Computed values

In-Ga-Zn oxide (amorphous, 1:3:6 metal atomic ratio), Zn atom (bonded to 4 O; 3.09 Å from the defect) at an O vacancy (charge +2; the missing O was bonded to 4 Zn; nearest metals Zn at 2.4 Å, Zn at 2.8 Å, Zn at 3.0 Å, Zn at 3.1 Å and Ga at 3.6 Å) by LAK on r2SCAN geometries (remark: such values missed their lab check; a learned potential made the glass; includes a lasting rearrangement of the glass) => ⁶⁷Zn quadrupole coupling constant (C_Q) 25.5 MHz